Calculated properties

| Formula | Symmetry | Case | Theory | Acceptor-related emission peak energy [eV] | Classical capture barrier height in the configuration coordinate diagram [eV] |
|---|---|---|---|---|---|
| HfS$_2$ | P$\bar{3}$m1 | P-on-S substitution ($\mathrm{P_{S}}$) | r2SCAN+rVV10, against HSE06's band edges | 0.74 | 0.28 |